{"compound": "CoNi3Si8", "space_group": "Pm-3m", "method": "r2SCAN", "formation energy [eV/atom]": -0.4}
{"compound": "alpha-quartz SiO2", "system": "spin-unpolarized", "measured": "SiO2 (low quartz (α-quartz), P3121): formation enthalpy -910.9 kJ/mol, or -3.147 eV/atom (298 K)", "method": "HSE06", "formation energy [eV/atom]": -2.9}